amorphous InGaZnO4, O atom (bonded to 3 Ga; 2.65 Å from the defect) at an O vacancy (charge +2; the missing O was bonded to 2 Ga and 1 Zn; nearest metals Zn at 1.6 Å, Ga at 2.3 Å, Ga at 2.3 Å, Ga at 2.6 Å and Ga at 3.2 Å) | r2SCAN (remark: not checked against measurements; a learned potential made the glass; without the cell's charged background, about 0.2 eV higher per unit of positive charge; with the core hole its sign may differ) | initial-state O 1s core-level shift (CLS) from the mean O binding energy in the defect-free film: 0.59 eV | defect-induced initial-state shift in the O 1s binding energy of the same atom: 0.09 eV